{"formula": "H-phase AlTi2C", "xc": "SCAN", "formation energy from the elements [eV/atom]": -0.80}
{"formula": "C14 Fe2Ta", "xc": "HSEsol", "net magnetic moment μ [μ_B/atom]": 1.61}
{"formula": "B3 BeS", "xc": "r2SCAN", "unit-cell edge length a [Å]": 4.869, "experimental value": "a = 4.855 Å (zincblende (B3))"}
{"formula": "rock-salt MgS", "xc": "BLYP", "high-frequency relative permittivity": 5.22, "experimental value": "electronic permittivity 5.11 (rock-salt)"}